r2SCAN+rVV10 gives a wurtzite-phase Al0.67Sc0.33N (0001) layer between two grounded Ti-terminated TiN (111) contacts (8 cation planes thick, ordered alloy with zigzag chains of the rarer cation, rock-salt TiN strained to fit the film, abrupt single-domain model, with Nb in place of the metal of the electrode's first plane at its top interface, polarized away from the top interface, at the interface that the polarization points toward) (remark: not checked against measurements; the electrode is strained by up to 5.6%) an areal density of contacts from the film's Sc to the electrode's Ti of 25.3 per nm², a shortest length of contacts from the film's Sc to the electrode's Ti of 2.78 Å, a mean length of contacts from the film's Sc to the electrode's Ti of 3.67 Å, an areal density of contacts from the film's Al to the electrode's Ti of 21.7 per nm², a shortest length of contacts from the film's Al to the electrode's Ti of 2.99 Å and a mean length of contacts from the film's Al to the electrode's Ti of 3.01 Å.